Simulation summary

Crystal, Space group, Functional, Bader volume averaged over Cu sites [Å³], Bader volume averaged over Au sites [Å³], Bader volume averaged over Zn sites [Å³]
CuAu4Zn5, P4/mmm, DFT-r2SCAN, 12.9, 19.9, 11.5